Formula, Symmetry, Case, Functional, Remark, Substitutional energy [eV]
Ba2F2BrI, P4mm, "S substituting for Br, 1 in 4", DFT (LDA), doubtful: it includes the strain energy of another functional's geometry, 3.12
hexagonal Nb5Si3, -, "In_Si center, 1 in 12", DFT-HSE06, doubtful: it includes the strain energy of another functional's geometry, 2.29
MgNi2, Fd-3m, "Mn_Ni center, 1 in 16", SevenNet-l3i5 (machine-learned potential), -, 0.31
ScBi4SbTe9, Cm, "Pb substituting for Bi (site 3 of 4), 1 in 12", PET-MAD-S 1.6 (machine-learned potential), doubtful: it includes the strain energy of another functional's geometry, -0.24
CGaTi2 MAX phase, -, "Pb_Ti center, 1 in 16", r2SCAN+SOC, doubtful: it includes the strain energy of another functional's geometry, 5.15
Sr2Rh5Sb4, Fmmm, "Bi substituting for Sb, 1 in 12", DFT-r2SCAN, -, 0.84
Cu4ZnSn, F-43m, "Ga substituting for Sn, 1 in 4", r2SCAN+rVV10, doubtful, 0.24
CaSb2Zn2, Amm2, "P_Sb center (8-fold site), 1 in 12", SevenNet-0 (machine-learned potential), -, -0.32